Simulation summary

- CsRb<sub>2</sub>AgF<sub>4</sub> (Cmcm, no. 63): r2SCAN hole effective mass along a 1.6 mₑ
- Ba<sub>2</sub>RhAg (R3m, no. 160): r2SCAN+rVV10 heat of formation -0.2 eV atom⁻¹
- Sr2AlVO6 (Fm-3m): r2SCAN hull distance 78 meV/atom, crystal binding energy relative to isolated atoms 6.01 eV atom⁻¹, mass per unit volume 5.30 g/cm³
- Sc3O3(PO4) (R3m): r2SCAN shifted to the HSE06 gap E<sub>onset</sub> (direct absorption, α = 1/μm) 6.91 eV, calculated absorption onset energy minus bandgap 0.28 eV, E<sub>onset</sub> (direct absorption, α = 10/μm) 7.05 eV, α at 589 nm (direct transitions only) 0.00 per μm, ideal solar cell efficiency for a 0.5 μm thick absorber with direct absorption only 0.0 %